Q: What does r²SCAN give for Th2CP (R-3m)?
A: The EF-referenced center of mass of the occupied P 3p partial DOS is -2.78 eV.

Task: estimate the r²SCAN result for Sr5Ca2Sn3N2 (Cmmm).
Answer: CIELAB lightness L* 68, a* coordinate in CIELAB color space -1, CIELAB b* 1 and CIELAB chroma C* 2

Task: estimate the r²SCAN result for SrLa2ZnO5 (I4/mcm).
Answer: electric field gradient Vzz at Sr -2.44 ×10²¹ V/m², ηQ(Sr) 0.00, absolute value of the nuclear quadrupole coupling constant of strontium 18.0 MHz, maximum strontium nuclear quadrupole resonance (NQR) frequency 3.00 MHz, electric field gradient Vzz at La 5.71 ×10²¹ V/m² and ηQ(La) 0.98

Task: estimate the r²SCAN result for K2(ClF4)(HF2) (P-1).
Answer: n(K 3p) per atom summed over filled states 6.0, mean energy of the filled potassium 3p states measured from the valence band edge -10.00 eV, n(H 1s) per atom summed over filled states 0.3, mean energy of the filled hydrogen 1s states measured from the valence band edge -5.01 eV, n(Cl 3p) per atom summed over filled states 3.5 and mean energy of the filled chlorine 3p states measured from the valence band edge -4.62 eV

Task: estimate the r²SCAN result for Zr5Al11 (P4mm).
Answer: CIELAB lightness L* 79, a* coordinate in CIELAB color space 1, CIELAB b* 2 and CIELAB chroma C* 2

Task: estimate the r²SCAN result for Rb2TlInSe4 (I-4).
Answer: non-SOC r2SCAN band gap 1.23 eV

Task: estimate the r²SCAN result for LiAc2RuO6 (P2_1/c).
Answer: mean-field transition temperature TMF 64 K, Curie–Weiss θ -172 K, spin-wave bandwidth 21 meV and maximum magnon velocity 13 km/s

Task: estimate the r²SCAN result for Hf5Fe4Pt (P4/mmm).
Answer: average Bader charge of Hf 1.35 e, average Bader charge of Fe -1.26 e and average Bader charge of Pt -1.70 e

Q: What does r²SCAN give for Ce3Pa2PuN6 (C2/m)?
A: The minimum protactinium–nitrogen bond distance d_min is 2.39 Å, the minimum plutonium–nitrogen bond distance d_min is 2.49 Å and the minimum cerium–nitrogen bond distance d_min is 2.55 Å.

Task: estimate the r²SCAN+rVV10 result for Ge5AsTe4 (I4/mmm).
Answer: bulk elastic modulus 48 GPa

Task: estimate the r²SCAN result for Ba2CuUO6 (I4/mmm).
Answer: me* (∥ ab) 50 m_0

Q: What does r²SCAN+rVV10 give for NH4PO2N2H4 (P2_1/c)?
A: The electron DOS effective mass is 0.51 m_0, the conduction-band effective DOS at 300 K is 9.2e+18 cm^-3, the energy of the next conduction band above the lowest one is 1.90 eV, the valence-band hole effective mass is 6.7 m_0, the density of states effective mass of holes is 6.0 m_0 and the effective DOS Nv (T = 300 K) is 3.7e+20 cm^-3.

Task: estimate the r²SCAN+rVV10 result for C4H9NO2 (C2/c).
Answer: n(N 2p) per atom summed over filled states 3.9 and mean energy of the filled nitrogen 2p states measured from the valence band edge -6.86 eV

Q: What does r²SCAN+rVV10 give for C2H2AgClN2S2 (P2_12_12_1)?
A: The ∂Eg/∂p is -81.4 meV/GPa, the calculated volumetric deformation potential of the energy gap is 1.56 eV, the calculated logarithmic volume derivative of the minimum direct bandgap is 0.17 eV and the bulk modulus of elasticity is 19.2 GPa.

Task: estimate the r²SCAN+rVV10 result for C20H14CuN10O14S4 (P-1).
Answer: effective DOS Nv (T = 300 K) 5.7e+20 cm^-3, VB1–VB2 splitting in the spin channel of the VBM 0.00 eV and energy offset to the valence-band maximum of the other spin channel 0.01 eV

Q: What does r²SCAN give for ZrVGe (I4/mmm)?
A: The average Bader charge of Zr is 1.35 e, the average Bader charge of V is 0.48 e and the average Bader charge of Ge is -1.82 e.

Task: estimate the r²SCAN+rVV10 result for RbZnI3 (Cmc2_1).
Answer: minimum zinc–iodine bond distance d_min 2.58 Å and minimum rubidium–iodine bond distance d_min 3.84 Å

Task: estimate the r²SCAN result for Sr3PdZn (P2_1/m).
Answer: plasma energy ħω_p 3.12 eV, root mean square (RMS) electron velocity on the Fermi surface 3.96 ×10⁵ m/s, electrical resistivity times electron MFP 22.1 ×10⁻¹⁶ Ω m², lowest plasma frequency ωp 2.75 eV, largest intraband plasma frequency 3.48 eV and ρλ product along the best axis 20.1 ×10⁻¹⁶ Ω m²

Task: estimate the r²SCAN result for Nb2WCo9 (P4/mmm).
Answer: imaginary part of the interband dielectric function at 3 eV 28 and imaginary part of the interband dielectric function at 5 eV 7.7

Q: What does r²SCAN give for Zr5Co6Zn (Immm)?
A: The mean atomic volume is 15.7 Å3/atom.

Q: What does GW (G0W0@r²SCAN) give for spinel MgRh2O4 (Fd-3m)?
A: The calculated Eg^dir is 2.86 eV, the quasiparticle weight at the valence band maximum is 0.73, the Z(CBM) is 0.76, the calculated Eg^SOC is 2.86 eV and the calculated direct band gap with SOC is 2.86 eV.

Task: estimate the r²SCAN result for Rb2KCdF5 (Immm).
Answer: hole effective mass along a 0.66 m_0 and mh* along b 17 m_0

Task: estimate the r²SCAN result for HfNiCuZn (F-43m).
Answer: electronic DOS at the Fermi energy 0.63 per eV per atom

Task: estimate the HSE result for C24H20Cl2CuN4O4 (P-1).
Answer: calculated Eg^dir 3.10 eV

Q: What does r²SCAN+rVV10 give for AgAsS3 (Pnma)?
A: The mean Bader atomic volume of silver is 23.5 Å^3, the mean Bader atomic volume of arsenic is 23.1 Å^3 and the mean Bader atomic volume of sulfur is 25.0 Å^3.

Q: What does r²SCAN+rVV10 give for RbAgCmTe3 (Cmcm)?
A: The heat of formation with spin-orbit effects included is -1.027 eV atom⁻¹ and the density of states at the Fermi energy including spin-orbit interaction is 0.48 per eV per atom.

Task: estimate the r²SCAN+U result for Ac3CuMn2O9 (P-3m1).
Answer: absolute value of the nuclear quadrupole coupling constant of manganese 0.655 MHz and maximum manganese nuclear quadrupole resonance (NQR) frequency 0.197 MHz

Q: What does r²SCAN give for Heusler HoCu2In?
A: The wavelength of the reflectance dip is 440 nm and the R_min at the reflectivity dip is 41 %.

Task: estimate the r²SCAN result for Mg3Pd2Zn2Ga4 (P-3m1).
Answer: mean atomic volume 17.3 Å3/atom

Task: estimate the r²SCAN+U result for CaMnF4 (P4/nbm).
Answer: total magnetic moment per atom 0.00 μB per atom

Task: estimate the r²SCAN result for Zr2Ga2Al (P4/mbm).
Answer: average Bader charge of Zr 1.33 e, average Bader charge of Ga -1.70 e and average Bader charge of Al 0.75 e

Q: What does r²SCAN give for HfZr5Zn6 (Cmmm)?
A: The optical reflectivity R at 450 nm is 53 %, the optical reflectivity R at 550 nm is 58 %, the optical reflectivity R at 633 nm is 56 % and the optical reflectivity R at 650 nm is 55 %.